Simulation summary

We ran r²SCAN+rVV10 on the etch step (*O)SiCl3 + HCl(g) → *OH + SiCl4(g) (HCl breaking the last Si-O back bond; once the site has reacted with 2 HCl) on amorphous SiO2 with 4.1 OH per nm² (at the Si that starts bonded to O at 1.61, Cl at 2.01, Cl at 2.03 and Cl at 2.04 Å, whose 1.61 Å bond breaks, 1.45 nm² cell) (remark: not checked against measurements; one patch of a glass that a learned potential made; one site of one small amorphous model; the surface is metastable, as it has a lower form) and found that its ΔE_ads prior to reaction (< 0 when bound) is -0.33 eV and its reaction energy from separated reactants to separated products is 0.25 eV.